{"formula": "AuSb5", "sg": "C2/m", "xc": "r2SCAN+rVV10", "average QTAIM charge of Au [e]": -0.54, "average QTAIM charge of Sb [e]": 0.11}
{"formula": "C2H6N4S", "sg": "P-1", "xc": "r2SCAN+rVV10", "average QTAIM charge of C [e]": 1.19, "average QTAIM charge of H [e]": 0.48, "average QTAIM charge of N [e]": -1.33, "average QTAIM charge of S [e]": 0.07}
{"formula": "Ni6GaSe2", "sg": "I4mm", "xc": "r2SCAN", "average QTAIM charge of Ni [e]": 0.06, "average QTAIM charge of Ga [e]": 0.46, "average QTAIM charge of Se [e]": -0.42}
{"formula": "AuPt2Si4", "sg": "R-3m", "xc": "r2SCAN", "average QTAIM charge of Pt [e]": -1.84, "average QTAIM charge of Au [e]": -0.47, "average QTAIM charge of Si [e]": 1.04}
{"formula": "Y3LaSr3Te8", "sg": "R-3m", "xc": "r2SCAN+rVV10", "average QTAIM charge of Sr [e]": 1.43, "average QTAIM charge of La [e]": 1.66, "average QTAIM charge of Y [e]": 1.78, "average QTAIM charge of Te [e]": -1.41}
{"formula": "Sr3NiIn3", "sg": "C2/m", "xc": "r2SCAN", "average QTAIM charge of Sr [e]": 1.30, "average QTAIM charge of Ni [e]": -0.88, "average QTAIM charge of In [e]": -1.01}
{"formula": "ZnRu5Zr2B2", "sg": "P4/mbm", "xc": "r2SCAN", "average QTAIM charge of Zr [e]": 1.70, "average QTAIM charge of Ru [e]": -0.56, "average QTAIM charge of Zn [e]": 0.12, "average QTAIM charge of B [e]": -0.36}
{"formula": "C12H20Cl2CuN4O12", "sg": "P-1", "xc": "r2SCAN+rVV10", "average QTAIM charge of N [e]": -0.75, "average QTAIM charge of H [e]": 0.10, "average QTAIM charge of Cu [e]": 1.17, "average QTAIM charge of C [e]": 0.38, "average QTAIM charge of O [e]": -0.95, "average QTAIM charge of Cl [e]": 3.31}
{"formula": "InCuHf2", "sg": "P4/mmm", "xc": "r2SCAN", "average QTAIM charge of Hf [e]": 1.00, "average QTAIM charge of Cu [e]": -1.18, "average QTAIM charge of In [e]": -0.82}
{"formula": "Ir2CoFeTa2Mg2", "sg": "P-4m2", "xc": "r2SCAN", "average QTAIM charge of Mg [e]": 1.60, "average QTAIM charge of Ta [e]": 1.23, "average QTAIM charge of Fe [e]": -0.47, "average QTAIM charge of Co [e]": -0.58, "average QTAIM charge of Ir [e]": -2.30}
{"formula": "ZnAgCsCl4", "sg": "P2_1/m", "xc": "r2SCAN+rVV10", "average QTAIM charge of Cs [e]": 0.88, "average QTAIM charge of Ag [e]": 0.61, "average QTAIM charge of Zn [e]": 1.15, "average QTAIM charge of Cl [e]": -0.66}
{"formula": "TaInO4", "sg": "Pbcn", "xc": "r2SCAN", "average QTAIM charge of In [e]": 2.01, "average QTAIM charge of Ta [e]": 3.05, "average QTAIM charge of O [e]": -1.26}